First-principles data

| crystal | symmetry | system | functional | remark | specific surface energy [J m⁻²] |
|---|---|---|---|---|---|
| Zn15PbGe16As8P24 | P1 | (110) surface | r2SCAN meta-GGA | may be polar | 0.77 |
| beta-magnesium silicide | - | (3 3 1)-oriented surface | r2SCAN+rVV10 | - | 0.95 |